Calculated properties

crystal & symmetry & theory & result \\
\hline
rhombohedral NpHICl & #160 & r2SCAN+rVV10 & Np 6d electron count per atom (filled states) 1.9; Np 5f electron count per atom (filled states) 4.2; occupied Np 5f band center relative to the valence band maximum -0.14 eV; H 1s electron count per atom (filled states) 1.1; occupied H 1s band center relative to the valence band maximum -3.35 eV; I 5p electron count per atom (filled states) 5.1 \\
orthorhombic Y$_{5}$O$_{4}$F$_{7}$ & #41 & r²SCAN & Y 4d electron count per atom (filled states) 1.1; occupied Y 4d band center relative to the valence band maximum -2.98 eV; O 2p electron count per atom (filled states) 4.9; occupied O 2p band center relative to the valence band maximum -1.34 eV; F 2p electron count per atom (filled states) 5.6; occupied F 2p band center relative to the valence band maximum -4.04 eV \\
monoclinic C$_{15}$H$_{14}$O$_{3}$ & #7 & r2SCAN+rVV10 & C 2p electron count per atom (filled states) 2.8; occupied C 2p band center relative to the valence band maximum -5.43 eV; H 1s electron count per atom (filled states) 0.7; occupied H 1s band center relative to the valence band maximum -5.89 eV; O 2p electron count per atom (filled states) 4.3; occupied O 2p band center relative to the valence band maximum -4.20 eV \\
tetragonal Ti$_{5}$Zn$_{2}$Ga & #139 & r²SCAN & Ga 4p electron count per atom (filled states) 2.8; band center ε_4p − E$_{F}$ of occupied Ga states -2.60 eV \\
monoclinic C$_{13}$H$_{18}$BF$_{4}$NO$_{2}$ & #4 & r2SCAN+rVV10 & O 2p electron count per atom (filled states) 4.4; occupied O 2p band center relative to the valence band maximum -3.59 eV; N 2p electron count per atom (filled states) 3.8; occupied N 2p band center relative to the valence band maximum -7.76 eV; F 2p electron count per atom (filled states) 5.6; occupied F 2p band center relative to the valence band maximum -4.42 eV \\
orthorhombic CsGaHP$_{3}$O$_{10}$ & #29 & r²SCAN & Cs 5p electron count per atom (filled states) 6.0; occupied Cs 5p band center relative to the valence band maximum -5.59 eV; Ga 4s electron count per atom (filled states) 0.5; occupied Ga 4s band center relative to the valence band maximum -7.36 eV; Ga 4p electron count per atom (filled states) 0.8; occupied Ga 4p band center relative to the valence band maximum -5.21 eV \\
monoclinic BaP$_{3}$ & #14 & r2SCAN+rVV10 & Ba 5p electron count per atom (filled states) 6.0; occupied Ba 5p band center relative to the valence band maximum -13.19 eV; P 3p electron count per atom (filled states) 3.8; occupied P 3p band center relative to the valence band maximum -3.37 eV \\
monoclinic La$_{2}$CoCuAg & #11 & r²SCAN & La 5d electron count per atom (filled states) 2.3; band center ε_5d − E$_{F}$ of occupied La states -1.83 eV; La 4f electron count per atom (filled states) 0.2; band center ε_4f − E$_{F}$ of occupied La states -1.65 eV; Co 3d electron count per atom (filled states) 7.8; band center ε_3d − E$_{F}$ of occupied Co states -2.23 eV \\
trigonal CsAgGa$_{2}$Cl$_{8}$ & #147 & r2SCAN+rVV10 & Ga 4p electron count per atom (filled states) 1.5; Cl 3p electron count per atom (filled states) 5.4; occupied Cl 3p band center relative to the valence band maximum -2.36 eV \\
triclinic RbMnO$_{2}$ & #2 & r2SCAN+U & Rb 4p electron count per atom (filled states) 5.9; occupied Rb 4p band center relative to the valence band maximum -10.29 eV; Mn 3d electron count per atom (filled states) 5.0; occupied Mn 3d band center relative to the valence band maximum -3.01 eV; O 2p electron count per atom (filled states) 5.1; occupied O 2p band center relative to the valence band maximum -2.39 eV \\
cubic Ca$_{12}$Au$_{6}$Al & #204 & r²SCAN & Au 5d electron count per atom (filled states) 9.8; band center ε_5d − E$_{F}$ of occupied Au states -4.82 eV; Al 3p electron count per atom (filled states) 3.7; band center ε_3p − E$_{F}$ of occupied Al states -0.99 eV \\
CsNaNpF6 & P-31c & r2SCAN+U & F 2p electron count per atom (filled states) 5.6; occupied F 2p band center relative to the valence band maximum -3.53 eV \\
tetragonal Mo$_{2}$Ru$_{5}$GaB$_{2}$ & #127 & r²SCAN & Ga 4p electron count per atom (filled states) 2.2; band center ε_4p − E$_{F}$ of occupied Ga states -3.94 eV; B 2p electron count per atom (filled states) 2.4; band center ε_2p − E$_{F}$ of occupied B states -4.85 eV \\
tetragonal Ag$_{2}$AuAl & #139 & r²SCAN & Ag 4d electron count per atom (filled states) 9.8; band center ε_4d − E$_{F}$ of occupied Ag states -5.15 eV; Au 5d electron count per atom (filled states) 9.7; band center ε_5d − E$_{F}$ of occupied Au states -5.12 eV; Al 3p electron count per atom (filled states) 2.5; band center ε_3p − E$_{F}$ of occupied Al states -3.94 eV \\
orthorhombic CsI$_{5}$ & #63 & r2SCAN+rVV10 & Cs 5p electron count per atom (filled states) 6.0; occupied Cs 5p band center relative to the valence band maximum -7.80 eV; I 5p electron count per atom (filled states) 5.1; occupied I 5p band center relative to the valence band maximum -1.81 eV \\
rhombohedral Mg$_{7}$Al$_{10}$ & #166 & r²SCAN & Al 3p electron count per atom (filled states) 2.7; band center ε_3p − E$_{F}$ of occupied Al states -3.54 eV \\
hexagonal AmMg$_{3}$P$_{3}$ & #194 & r²SCAN & Am 6d electron count per atom (filled states) 2.2; Am 5f electron count per atom (filled states) 6.5; band center ε_5f − E$_{F}$ of occupied Am states -0.69 eV; P 3p electron count per atom (filled states) 4.5; band center ε_3p − E$_{F}$ of occupied P states -2.09 eV \\
triclinic C$_{8}$H$_{11}$Cl$_{2}$NPtSe & #2 & r2SCAN+rVV10 & C 2p electron count per atom (filled states) 2.9; occupied C 2p band center relative to the valence band maximum -5.04 eV; Se 4p electron count per atom (filled states) 3.6; occupied Se 4p band center relative to the valence band maximum -3.82 eV; Cl 3p electron count per atom (filled states) 5.5; occupied Cl 3p band center relative to the valence band maximum -2.39 eV \\
trigonal AgInMo$_{2}$O$_{8}$ & #164 & r²SCAN & Ag 4d electron count per atom (filled states) 9.9; occupied Ag 4d band center relative to the valence band maximum -0.90 eV; In 5s electron count per atom (filled states) 0.4; occupied In 5s band center relative to the valence band maximum -6.40 eV; In 5p electron count per atom (filled states) 0.7; occupied In 5p band center relative to the valence band maximum -4.67 eV \\
monoclinic AgCu$_{2}$TeO$_{6}$ & #15 & r2SCAN+U & Te 5p electron count per atom (filled states) 1.3; occupied Te 5p band center relative to the valence band maximum -6.04 eV; O 2p electron count per atom (filled states) 5.1; occupied O 2p band center relative to the valence band maximum -3.40 eV \\
tetragonal Cs$_{2}$Sr$_{2}$SbP & #99 & r2SCAN+rVV10 & Cs 5p electron count per atom (filled states) 6.0; occupied Cs 5p band center relative to the valence band maximum -9.41 eV; Sb 5s electron count per atom (filled states) 1.8; occupied Sb 5s band center relative to the valence band maximum -7.35 eV; Sb 5p electron count per atom (filled states) 4.9; occupied Sb 5p band center relative to the valence band maximum -0.49 eV \\
orthorhombic WNiRhPt$_{3}$ & #63 & r²SCAN & Pt 5d electron count per atom (filled states) 8.9; band center ε_5d − E$_{F}$ of occupied Pt states -3.88 eV \\
KIrCl2F4 & P42/mcm & r²SCAN & F 2p electron count per atom (filled states) 5.5; occupied F 2p band center relative to the valence band maximum -4.02 eV \\
tetragonal HfCoRh$_{4}$Zn$_{2}$ & #123 & r²SCAN & Zn 3d electron count per atom (filled states) 10; band center ε_3d − E$_{F}$ of occupied Zn states -7.04 eV \\
orthorhombic ScRu$_{2}$Al$_{10}$ & #63 & r²SCAN & Sc 3d electron count per atom (filled states) 1.9; band center ε_3d − E$_{F}$ of occupied Sc states -1.89 eV; Ru 4d electron count per atom (filled states) 7.7; band center ε_4d − E$_{F}$ of occupied Ru states -2.83 eV; Al 3p electron count per atom (filled states) 2.1; band center ε_3p − E$_{F}$ of occupied Al states -4.02 eV \\
orthorhombic Ru$_{5}$Zn$_{2}$B$_{4}$ & #55 & r²SCAN & Ru 4d electron count per atom (filled states) 7.3; band center ε_4d − E$_{F}$ of occupied Ru states -2.98 eV; Zn 3d electron count per atom (filled states) 10; band center ε_3d − E$_{F}$ of occupied Zn states -7.02 eV; B 2p electron count per atom (filled states) 2.4; band center ε_2p − E$_{F}$ of occupied B states -4.59 eV \\
monoclinic Zr$_{3}$Pd$_{4}$Zn$_{2}$ & #12 & r²SCAN & Zr 4d electron count per atom (filled states) 3.0; band center ε_4d − E$_{F}$ of occupied Zr states -2.48 eV; Pd 4d electron count per atom (filled states) 9.2; band center ε_4d − E$_{F}$ of occupied Pd states -3.73 eV; Zn 3d electron count per atom (filled states) 9.9; band center ε_3d − E$_{F}$ of occupied Zn states -7.51 eV \\
orthorhombic AgCu$_{5}$S$_{4}$ & #59 & r²SCAN & Ag 4d electron count per atom (filled states) 9.8; band center ε_4d − E$_{F}$ of occupied Ag states -3.98 eV; Cu 3d electron count per atom (filled states) 9.6; band center ε_3d − E$_{F}$ of occupied Cu states -2.61 eV; S 3p electron count per atom (filled states) 4.9; band center ε_3p − E$_{F}$ of occupied S states -4.01 eV \\
tetragonal CaNi$_{9}$Zn$_{2}$ & #127 & r²SCAN & Ni 3d electron count per atom (filled states) 8.9; band center ε_3d − E$_{F}$ of occupied Ni states -2.23 eV; Zn 3d electron count per atom (filled states) 10; band center ε_3d − E$_{F}$ of occupied Zn states -7.33 eV \\
rhombohedral Ba$_{3}$Rh(BO$_{3}$)$_{3}$ & #148 & r²SCAN & Ba 5p electron count per atom (filled states) 5.9; occupied Ba 5p band center relative to the valence band maximum -11.58 eV; Rh 4d electron count per atom (filled states) 7.3; occupied Rh 4d band center relative to the valence band maximum -1.84 eV; B 2p electron count per atom (filled states) 1.0; occupied B 2p band center relative to the valence band maximum -5.32 eV \\
Sr2Au4InGa3 & P-4m2 & r²SCAN & Ga 4s electron count per atom (filled states) 1.5; band center ε_4s − E$_{F}$ of occupied Ga states -6.32 eV; Ga 4p electron count per atom (filled states) 2.5; band center ε_4p − E$_{F}$ of occupied Ga states -2.96 eV \\
tetragonal Ba$_{2}$PdPt$_{4}$In$_{3}$ & #115 & r²SCAN & Ba 5p electron count per atom (filled states) 5.9; band center ε_5p − E$_{F}$ of occupied Ba states -13.41 eV; Pd 4d electron count per atom (filled states) 9.4; band center ε_4d − E$_{F}$ of occupied Pd states -2.21 eV; Pt 5d electron count per atom (filled states) 9.2; band center ε_5d − E$_{F}$ of occupied Pt states -2.90 eV \\